{"formula": "Pd6GeSi2", "sg": "P-62m", "xc": "rVV10", "electronic DOS in a window of about ±0.2 eV centered on the Fermi energy [states/eV per atom]": 0.213}
{"formula": "Au3In", "sg": "I4/mmm", "xc": "WC", "electronic DOS in a window of about ±0.2 eV centered on the Fermi energy [states/eV per atom]": 0.316}
{"formula": "Mg2Pb3", "sg": "R-3m", "case": "applied [0001]–[11-20] shear of +1.2%", "xc": "r2SCAN meta-GGA", "electronic DOS in a window of about ±0.2 eV centered on the Fermi energy [states/eV per atom]": 0.466, "total energy per atom referenced to zero strain [meV/atom]": -0.534, "stress in shear [GPa]": -0.285}
{"formula": "Heusler MnCo2Sn", "case": "-3% axial strain in the [110] direction", "xc": "OFR2", "electronic DOS in a window of about ±0.2 eV centered on the Fermi energy [states/eV per atom]": 0.349, "Fermi velocity averaged over the Fermi surface [10⁵ m/s]": 5.197, "spin polarization P close to the Fermi level [%]": 71.78, "largest atomic spin magnetic moment [Bohr magnetons]": 3.243, "experimental value": "unstrained MnCo2Sn (L2_1, Fm-3m): ordered moment = 4 μB (for Mn)"}
{"formula": "MgZr2Sn", "sg": "P4/mmm", "xc": "r2SCAN meta-GGA", "electronic DOS in a window of about ±0.2 eV centered on the Fermi energy [states/eV per atom]": 0.750, "Fermi velocity averaged over the Fermi surface [10⁵ m/s]": 4.308, "shear modulus (VRH average) [GPa]": 49.45, "E_VRH [GPa]": 125.6, "elastic stiffness coefficient c11 [GPa]": 129.7, "elastic stiffness coefficient c12 [GPa]": 72.08}
{"formula": "Pd3Au", "sg": "I4/mmm", "xc": "OFR2", "remark": "doubtful", "electronic DOS in a window of about ±0.2 eV centered on the Fermi energy [states/eV per atom]": 1.563, "Fermi velocity averaged over the Fermi surface [10⁵ m/s]": 2.415}
{"formula": "Hf2NiAg", "sg": "Fm-3m", "xc": "SCAN", "electronic DOS in a window of about ±0.2 eV centered on the Fermi energy [states/eV per atom]": 1.052, "Fermi velocity averaged over the Fermi surface [10⁵ m/s]": 3.623}
{"formula": "D03-ordered triiron aluminide", "case": "+3.6% biaxial strain parallel to (111), zero out-of-plane strain", "xc": "DFT-LDA", "electronic DOS in a window of about ±0.2 eV centered on the Fermi energy [states/eV per atom]": 1.167, "Fermi velocity averaged over the Fermi surface [10⁵ m/s]": 2.280, "spin polarization P close to the Fermi level [%]": -54.18, "largest atomic spin magnetic moment [Bohr magnetons]": 2.484, "experimental value": "unstrained Fe3Al (D03, Fm-3m): ordered moment = 1.46 μB (for Fe, 298 K, A site, neutron diffraction)"}
{"formula": "Nb6InSn", "sg": "Pm-3", "case": "[001] axis strained by +2%, remaining dimensions unchanged", "xc": "OFR2", "electronic DOS in a window of about ±0.2 eV centered on the Fermi energy [states/eV per atom]": 1.482}
{"formula": "RuNiCuAl2", "sg": "I4mm", "xc": "HSE06 hybrid DFT", "electronic DOS in a window of about ±0.2 eV centered on the Fermi energy [states/eV per atom]": 0.289}
{"formula": "Pb2Fe2OS2F2", "sg": "I4/mmm", "case": "pressurized to 2 GPa", "xc": "r2SCAN+rVV10", "remark": "doubtful: the run may have ended in a false, metastable or unconverged electronic or spin state", "electronic DOS in a window of about ±0.2 eV centered on the Fermi energy [states/eV per atom]": 0.227, "spin polarization P close to the Fermi level [%]": -99.68}
{"formula": "Sn4S5", "sg": "I4/m", "case": "+2.4% biaxial strain in the (110) plane, other dimensions held", "xc": "HSE06 hybrid DFT", "remark": "doubtful: the cells may differ in a second way, such as a distortion that only some of them made, so their differences needn't come from the stated change", "electronic DOS in a window of about ±0.2 eV centered on the Fermi energy [states/eV per atom]": 0.124, "total energy per atom referenced to zero strain [meV/atom]": -0.867, "average in-plane normal stress (+ tensile, − compressive) [GPa]": 1.257}
{"formula": "CeLiGe", "sg": "P6_3/mmc", "xc": "GAM", "electronic DOS in a window of about ±0.2 eV centered on the Fermi energy [states/eV per atom]": 3.051, "spin polarization P close to the Fermi level [%]": 83.92, "largest atomic spin magnetic moment [Bohr magnetons]": 1.121}
{"formula": "Ti3S4Se2", "sg": "P3m1", "case": "lattice fixed to that of Ge3S4Se2", "xc": "DFT-LDA", "electronic DOS in a window of about ±0.2 eV centered on the Fermi energy [states/eV per atom]": 0.239}
{"formula": "Hf2TaN3", "sg": "Immm", "xc": "DFT (PBEsol)", "electronic DOS in a window of about ±0.2 eV centered on the Fermi energy [states/eV per atom]": 0.310}
{"formula": "PrAuGe", "sg": "P63mc", "xc": "DFT (PBEsol)", "electronic DOS in a window of about ±0.2 eV centered on the Fermi energy [states/eV per atom]": 2.433, "spin polarization P close to the Fermi level [%]": 96.11, "largest atomic spin magnetic moment [Bohr magnetons]": 1.951}
{"formula": "LaYCo", "sg": "Immm", "case": "pressurized to 4 GPa", "xc": "HSE06 hybrid DFT", "remark": "doubtful: the average over energy may be far from the value at the Fermi level itself, and can even change the other way", "electronic DOS in a window of about ±0.2 eV centered on the Fermi energy [states/eV per atom]": 0.623}
{"formula": "V4ZnAlC2", "sg": "P-6m2", "xc": "DFT (PBEsol)", "electronic DOS in a window of about ±0.2 eV centered on the Fermi energy [states/eV per atom]": 0.564, "shear modulus (VRH average) [GPa]": 123.3, "E_VRH [GPa]": 300.7, "elastic stiffness coefficient c11 [GPa]": 356.5, "elastic stiffness coefficient c12 [GPa]": 80.57, "elastic stiffness coefficient c13 [GPa]": 107.2}
{"formula": "dinickel phosphide (Ni2P)", "sg": "I4/mcm", "case": "pressurized to 8 GPa", "xc": "r2SCAN meta-GGA", "electronic DOS in a window of about ±0.2 eV centered on the Fermi energy [states/eV per atom]": 0.637}
{"formula": "gallium(III) hydride (GaH3)", "sg": "Immm", "xc": "r2SCAN+D3(BJ)", "electronic DOS in a window of about ±0.2 eV centered on the Fermi energy [states/eV per atom]": 0.120}
{"formula": "NbNiCo4", "sg": "F-43m", "xc": "DFT-LDA", "electronic DOS in a window of about ±0.2 eV centered on the Fermi energy [states/eV per atom]": 1.849, "spin polarization P close to the Fermi level [%]": -65.82, "largest atomic spin magnetic moment [Bohr magnetons]": 0.944}
{"formula": "PdB", "sg": "P4/nmm", "xc": "AM05", "remark": "doubtful: the k-mesh, or the interpolation on it, may be too coarse", "electronic DOS in a window of about ±0.2 eV centered on the Fermi energy [states/eV per atom]": 0.251, "Fermi velocity averaged over the Fermi surface [10⁵ m/s]": 4.647}
{"formula": "Sb4Te3", "sg": "R-3m", "case": "pressurized to 1.5 GPa", "xc": "OFR2", "electronic DOS in a window of about ±0.2 eV centered on the Fermi energy [states/eV per atom]": 0.093}
{"formula": "SrAu2Si2", "sg": "I4/mmm", "case": "lattice fixed to that of SrCu2Si2", "xc": "r2SCAN meta-GGA", "electronic DOS in a window of about ±0.2 eV centered on the Fermi energy [states/eV per atom]": 0.240, "direction-averaged Drude plasma frequency [eV]": 5.916, "Drude plasma frequency for light polarized in the basal plane [eV]": 5.701, "ħω_p,c [eV]": 6.324, "(ρλ)_avg over directions [10⁻¹⁶ Ω m²]": 14.04, "in-plane ρλ product [10⁻¹⁶ Ω m²]": 15.27}
{"formula": "CoNi2Ga", "sg": "P4/mmm", "case": "-3% axial strain in the [001] direction", "xc": "OFR2", "electronic DOS in a window of about ±0.2 eV centered on the Fermi energy [states/eV per atom]": 0.787, "Fermi velocity averaged over the Fermi surface [10⁵ m/s]": 2.285, "spin polarization P close to the Fermi level [%]": -71.87, "largest atomic spin magnetic moment [Bohr magnetons]": 1.571, "total energy per atom referenced to zero strain [meV/atom]": 3.662, "axial stress under uniaxial loading (tensile positive) [GPa]": -3.410}
{"formula": "HfZrZnAg", "sg": "P4mm", "case": "lattice fixed to that of HfZrAuAg", "xc": "optB86b-vdW", "electronic DOS in a window of about ±0.2 eV centered on the Fermi energy [states/eV per atom]": 0.399, "Fermi velocity averaged over the Fermi surface [10⁵ m/s]": 4.822}
{"formula": "ordered In0.75Al0.25Bi", "sg": "R3m", "xc": "optB88-vdW", "electronic DOS in a window of about ±0.2 eV centered on the Fermi energy [states/eV per atom]": 0.098}
{"formula": "L12 VIr3", "xc": "MS-B86bl", "electronic DOS in a window of about ±0.2 eV centered on the Fermi energy [states/eV per atom]": 0.491, "Fermi velocity averaged over the Fermi surface [10⁵ m/s]": 5.190}
{"formula": "NbSi", "sg": "Pnma", "xc": "r2SCAN+rVV10", "electronic DOS in a window of about ±0.2 eV centered on the Fermi energy [states/eV per atom]": 0.509}
{"formula": "vanadium(IV) selenide (VSe2)", "sg": "P6_3mc", "xc": "rVV10+SOC", "electronic DOS in a window of about ±0.2 eV centered on the Fermi energy [states/eV per atom]": 0.524, "largest atomic spin magnetic moment [Bohr magnetons]": 0.800, "maximum on-site orbital magnetic moment (absolute value) [Bohr magnetons]": 0.013}
{"formula": "Al4LaY", "sg": "F-43m", "xc": "DFT-LDA", "electronic DOS in a window of about ±0.2 eV centered on the Fermi energy [states/eV per atom]": 0.671}
{"formula": "AgAu5Ga2", "sg": "I4/mmm", "xc": "DFT (PBEsol)", "remark": "doubtful", "electronic DOS in a window of about ±0.2 eV centered on the Fermi energy [states/eV per atom]": 0.265}